Compound, System, Theory, Remark, Distance between Cu and Cl [angstrom], Distance between Cu and N [angstrom]
gaseous CuCl(NMe3)⁻, "doublet, in loosely held pieces, anion of: chloro(trimethylamine)copper", ωB97X-D3(BJ), the ion is at best metastable, 2.221, 4.900